Calculated properties

polar orthorhombic (Pca21) ZrO2 with Ba on 3.12% of the cation sites and compensating vacancies on 1.56% of the O sites, (001) film at +2% biaxial strain, one quasi-random Zr31BaO63 cell, uniform polarization reversal with the polar and spacer layers swapping roles by DFT-r2SCAN (remark: the same calculation in r2SCAN+rVV10 missed its lab check; real films switch at far lower fields) => intrinsic E_c from the steepest slope of the path (forward) 16.5 MV/cm, intrinsic coercive field from the maximum slope of the switching path, backward 13.2 MV/cm
rearranged form of amorphous SiO2 with F, one impact of a neutral 25 eV Ar atom, incident along the normal, on a line that passes 0.56 Å from F 1.4 Å below the top and 0.92 Å from Si 2.3 Å below the top, slab at 0 K, depths below the host's highest atom, negative above it by r²SCAN molecular dynamics (remark: the total energy wasn't well conserved; one trajectory, not a mean; a learned potential made the glass) => kinetic energy of the substrate at t = 1.2 fs 0.00 eV, kinetic energy of the substrate at t = 7.1 fs 0.00 eV, kinetic energy of the substrate at t = 13.1 fs 0.07 eV, kinetic energy of the substrate at t = 19.8 fs 3.80 eV, kinetic energy of the substrate at t = 30.8 fs 15.47 eV, kinetic energy of the substrate at t = 48 fs 13.11 eV
low-density amorphous InGaZnO4 (5.24 g/cm³), O atom (bonded to 1 Ga and 2 Zn; 3.99 Å from the defect) at interstitial H (charge +1; as a hydroxyl; nearest metals Ga at 2.4 Å, Zn at 2.7 Å, Zn at 2.9 Å, Zn at 2.9 Å and Ga at 3.1 Å) by DFT-r2SCAN (remark: not checked against measurements; a learned potential made the glass; without the cell's charged background, about 0.2 eV higher per unit of positive charge; with the core hole its sign may differ) => initial-state O 1s binding energy relative to the average for oxygen in the defect-free film -0.28 eV, O 1s binding energy shift in the initial-state approximation, relative to the same atom without the defect 0.21 eV
bixbyite In2O3 (Ia-3), Ga on In's site, charge +1, spin 1/2, on the In site with 6 O at a mean 2.18 Å, about C1 symmetry, nucleus: O with 1 Ga at 2.13 Å and 2 In at 2.23 to 2.34 Å, with the most spin by r²SCAN on HSE06 geometries (remark: in a test radical the isotropic part was over 25% off the all-electron value) => Fermi contact hyperfine coupling a_iso of ¹⁷O -74.9 MHz, anisotropic part b of the ¹⁷O hyperfine interaction (A∥ = a_iso + 2b) -93.2 MHz
clean Si(111)-2×2 with adatoms, band of the Si-P stretch of PH2 bonded to Si (mixed with the motion of the slab's own bonds; one mode per cell) at the reacting site after the step PH3(g) → PH2* + H* (at an adatom and the nearest rest atom (bare Si and bare Si)), 1.5 nm² cell by rev-vdW-DF2 (remark: the product may have lower forms) => harmonic wavenumber 442 cm^-1
OSG network (SiCOH) of composition Si22C22O33H66 with as many CH3 groups as silicon atoms, reaction Si-O + HBr → Si-Br + H-O of one molecule with one Si-O bond, lowest found in a search over such bonds by rev-vdW-DF2 on r²SCAN+rVV10 geometries (remark: barely checked against measurements; the glass is a bond-switching model; probably about 0.2 eV too low, to judge by coupled cluster on molecules) => transition-state energy relative to the gas-phase molecule and pristine glass 0.69 eV
surface reaction C2H4(ads) + O(ads) → CH2CH(ads) + OH(ads) on Rh(211) by r²SCAN+rVV10//rev-vdW-DF2 (remark: the same calculation in rev-vdW-DF2 missed its lab check; the slab's lower magnetic state isn't used) => activation energy relative to the separately adsorbed reactants 1.21 eV
InAs (F-43m) with Si on 1.56% of the In sites (2.8×10²⁰ cm⁻³), periodic array of neutral dopants, at the undoped r2SCAN+rVV10 lattice, no spin-orbit coupling by TASK on r²SCAN geometries (remark: the same calculation in HSE06 missed its lab check; the sampled k-points may miss some valleys) => upward shift of the absorption onset energy (pristine host, same electron density, uniform neutralising background) 1.221 eV, optical mass of the pristine host at the same free-electron density with compensating jellium 0.255 m0, bare plasma frequency ω_p of the dopant-free host with equally many electrons in jellium 1.23 eV
originally bare (0001) face of alpha-Al2O3 with 2.9 oxygen atoms removed per square nanometer and 2 F put in place of each, 1.37 nm² cell by rev-vdW-DF2//r²SCAN+rVV10 => vacuum-level shift ΔE_vac from the unmodified surface, with the slab-interior potential as reference 0.86 eV
reaction NH3* → NH2* + H* on Ru(0001) precovered with 1.9 chd per nm², 1.59 nm² cell, chd: 1,3-cyclohexadiene by rev-vdW-DF2 (remark: this method missed its lab check on clean surfaces' barriers; any barrier to entering the layer is left out) => transition-state energy relative to the gas-phase reactant 0.21 eV
monoclinic hafnium oxide, interstitial Co (Co_i), charge +2, spin 1/2, about Ci symmetry, nucleus: O with 1 Co at 1.87 Å and 3 Hf at 2.14 to 2.19 Å, 1.87 Å from the atom with the most spin, mean of 2 alike by r²SCAN on HSE06 geometries (remark: in a test radical the isotropic part was over 25% off the all-electron value) => Fermi contact hyperfine coupling a_iso of ¹⁷O -1.17 MHz, anisotropic part b of the ¹⁷O hyperfine interaction (A∥ = a_iso + 2b) -3.98 MHz
the gas-phase reaction cyclo[C(CCH)CHCHCHCHCH] → cyclo[C(CCH)CHCCHCHCH] + H by r²SCAN+rVV10//PBE0-D3(BJ) => ΔH_r(T = 298 K) 448.4 kJ mol⁻¹
fluorite-type lanthanum dihydride (Fm-3m), r2SCAN structure by r²SCAN + Boltzmann transport with a constant mean free path (remark: this method missed its lab check) => ordinary low-field Hall coefficient R_H at 295 K (negative for electrons) -0.145 ×10⁻¹⁰ m³/C
monoclinic zirconia (P21/c), Ga-N pair (Ga_Zr–N_O), charge +2, at a 3-fold site of O, C1 symmetry, local vibrational mode: the only one by DFT-r2SCAN => kinetic energy distribution (KED) fraction for the N atom in the defect 0.55, fraction of the mode's kinetic energy on one O atom 1.41 Å from the defect N atom 0.31, fraction of the mode's kinetic energy on one O atom 1.45 Å from the defect N atom 0.13
rutile germanium dioxide (P42/mnm), Cu-for-Ge substitution (Cu_Ge), charge -1, spin 1, about D2h symmetry, nucleus: Ge with 6 O at 1.84 to 1.92 Å, 2.85 Å from the atom with the most spin, mean of 2 alike by PBEsol on HSE06 geometries (remark: the isotropic part lacks core polarization) => ⁷³Ge Fermi contact hyperfine interaction 4.06 MHz, uniaxial part (A∥ − A_iso)/2 of the Ge-73 hyperfine tensor 0.11 MHz
4H-silicon carbide, Mn-for-Si substitution (Mn_Si), on the hexagonal site of Si, net spin 2 μB at charge +1 and 3 μB at charge 0 by DD-r²SCAN (remark: from an extrapolated curve; such barriers missed their lab check, and real ones can be far lower) => classical electron-capture energy barrier from the crossing of the configuration-coordinate curves, initial charge +1 2.26 eV